Within rVV10, ZrTiSe4Br4 in #5 is found to have a volume per atom of 27.0 A^3/atom. Within PBEsol, RaAuSeF in #129 (-1.5% biaxial strain in (110), no Poisson relaxation) is found to have a strain-induced change in total energy of 3.987 meV atom⁻¹ and an average in-plane stress (tensile positive) of -1.976 GPa. Pt4Pd3Si in #139 was studied in r2SCAN, where its ρ_calc equals 15.91 g/cm3, its mean nearest-neighbor separation equals 2.689 Å, its length of lattice vector a equals 3.947 Å, its cell parameter along the c axis equals 15.11 Å and its average of the 12 shortest interatomic distances from the Si site equals 2.702 Å. CaOF in #12 was studied in r2SCAN+D3(BJ), where its static relative permittivity equals 7.5. Within MACE-MPA-0 (machine-learned potential), MoB in I41/amd (+2.25% shear strain between [110] and [001]) is found to have a strain-induced change in total energy of 3.951 meV atom⁻¹ and a τ_shear of 5.415 GPa. ScCu4Ga in #216 was studied in TM, where its volume per atom equals 13.4 A^3/atom. BeCdSeTe in #24 was studied in r2SCAN, where its ΔH_f equals -0.63 eV per atom. Within r2SCAN, Sn2Si2CGe3 in #38 (uniaxial strain ∥ [001]: -1.5%) is found to have a maximum distance from Ge to its first-shell neighbors of 2.588 Å and a mean ε_trans of 0.443 %. Mg2AgAu4 in #139 was studied in PBEsol, where its ΔH_f equals -0.33 eV per atom. GeSbSe3 in #148 was studied in HSE06+D3(BJ), where its volume per atom equals 25.1 A^3/atom. Within HSE06, RbBrF2 in #166 is found to have a volume per atom of 28.0 A^3/atom. In2Al5As6Sb in R3m was studied in r2SCAN+D3(BJ), where its ΔH_f equals -0.45 eV per atom. SnCoGe in #216 was studied in r2SCAN, where its ν_H equals 0.364, its longitudinal sound speed in the polycrystalline material equals 4.529 km/s, its transverse wave speed c_T in a polycrystalline solid equals 2.093 km/s and its elastic-constant Debye temperature T_D equals 272.8 K. SnGe5Si2 in Pmm2 was studied in r2SCAN, where its calculated E_g equals 0.19 eV. Within mTASK, orthorhombic silicon disulfide in #72 (uniaxial strain ∥ [010]: -1.5%) is found to have a calculated minimum direct energy gap of 4.914 eV. Within HSE06+D3(BJ), Bi3SbSe2Te4 in R3m is found to have a calculated minimum direct energy gap of 0.645 eV.